Simulation summary

Q: What does r2SCAN+rVV10 give for Cs3Y2ScSe6 (C2/m)?
A: The Sc–Se nearest-neighbor distance is 2.76 angstrom, the Y–Se nearest-neighbor distance is 2.87 angstrom and the Cs–Se nearest-neighbor distance is 3.52 angstrom.

Task: estimate the r²SCAN result for LiPbF3 (R3c).
Answer: m_e* in the ab plane 0.49 m_0 and electron effective mass along c 0.47 m_0